First-principles data

Crystal & System & Method & Mean length of its Ru-Ru bonds to the surface before the kick [angstrom] & Atoms-in-molecules (AIM) charge on the kicked Ru before the impulse [e] & Mean partial charge from Bader analysis on the ruthenium attached to it before momentum transfer [e] \\
\hline
bare Ru(10-10) & recoil ejection of Ru from the surface, kick along the outward normal to the Ru atom, which has 8 Ru-Ru bonds to the surface and is outermost, 0.92 nm² cell at 0 K & r2SCAN meta-GGA & 2.63 & -0.05 & -0.01 \\